Computed values

Q: What does RPBE give for diffusion of the interstitial N along the coincidence interface of tetragonal WSi2(110) with N-terminated TiN(111) (surface cell ratio 4:9, misorientation 0.2°, ε1 = 1.2% and ε2 = 0.4% in TiN) (remark: the same calculation in r2SCAN missed its lab check; an idealized interface; some host atoms leave their sites in the lowest form)?
A: The segregation energy from the same defect in bulk WSi2 (negative if bound) is -3.29 eV.

Q: What does RPBE give for diffusion of the pair of substitutional Mg and a vacancy on Si sites along the (112)[1-10] symmetric tilt grain boundary in C11b WSi2 (remark: not checked against measurements)?
A: The segregation energy from the same defect in bulk WSi2 (negative if bound) is -1.94 eV.